First-principles data

Ba2(BO3)I (space group P-3m1, #164) | DFT-r2SCAN | mh* (Fröhlich model) 2.6 m₀ | Fröhlich effective mass for electrons 0.45 m₀